Cu<sub>3</sub>SeSCl<sub>2</sub> in #5 by WC (remark: doubtful: it includes the strain energy of another functional's geometry) → mixing energy relative to Cu<sub>3</sub>Se<sub>2</sub>Cl<sub>2</sub> and Cu<sub>3</sub>S<sub>2</sub>Cl<sub>2</sub> in the I213 structure -0.674 meV atom⁻¹